{"compound": "ScAl5", "space_group": "Cmmm", "method": "r²SCAN", "closest Al–Al contact distance [Å]": 2.80, "d_NN(Sc–Al) [Å]": 2.88}
{"compound": "Sc2MgAg6", "space_group": "C2/m", "method": "r²SCAN", "closest Ag–Ag contact distance [Å]": 2.85, "d_NN(Mg–Ag) [Å]": 2.86, "d_NN(Sc–Ag) [Å]": 2.88}
{"compound": "Cs2YbP2O7", "space_group": "Cm", "method": "r²SCAN", "d_NN(P–O) [Å]": 1.51, "d_NN(Yb–O) [Å]": 2.35, "d_NN(Cs–O) [Å]": 3.05}
{"compound": "CrBr2", "space_group": "C2/m", "method": "r²SCAN+U+rVV10", "d_NN(Cr–Br) [Å]": 2.55}
{"compound": "CsRbNiCl4", "space_group": "P21/m", "method": "r²SCAN+U+rVV10", "d_NN(Ni–Cl) [Å]": 2.25, "d_NN(Rb–Cl) [Å]": 3.29, "d_NN(Cs–Cl) [Å]": 3.49}
{"compound": "Cs3KIn2Br6", "space_group": "C2/m", "method": "r²SCAN+rVV10", "d_NN(In–Br) [Å]": 2.98, "d_NN(K–Br) [Å]": 3.17, "d_NN(Cs–Br) [Å]": 3.44}
{"compound": "Hf2RhAu6", "space_group": "C2/m", "method": "r²SCAN", "d_NN(Hf–Rh) [Å]": 2.72, "closest Au–Au contact distance [Å]": 2.78, "d_NN(Hf–Au) [Å]": 2.83}
{"compound": "Ba2VO4", "space_group": "P21/c", "method": "r²SCAN+U", "d_NN(V–O) [Å]": 1.77, "d_NN(Ba–O) [Å]": 2.59}
{"compound": "Pd4Cu3Sb", "space_group": "Pmma", "method": "r²SCAN", "d_NN(Pd–Cu) [Å]": 2.65, "d_NN(Pd–Sb) [Å]": 2.69}
{"compound": "BaIn2As2", "space_group": "P21/m", "method": "r²SCAN+rVV10", "d_NN(In–As) [Å]": 2.67, "d_NN(Ba–As) [Å]": 3.21}
{"compound": "Y4ZrCo5", "space_group": "P4/mmm", "method": "r²SCAN", "d_NN(Zr–Co) [Å]": 2.76, "d_NN(Y–Co) [Å]": 2.89}
{"compound": "Ag2HgO4", "space_group": "I41/a", "method": "r²SCAN", "d_NN(Ag–O) [Å]": 2.00, "d_NN(Hg–O) [Å]": 2.46}